Calculated properties

A freestanding sheet of SeTeZr (bilayer, one layer rotated by 180°, Te at the hollow site) was studied in PBE+D3(BJ) (remark: doubtful: the gap is so narrow that the bands may be crossed or inverted), where its calculated band gap equals 0.12 eV.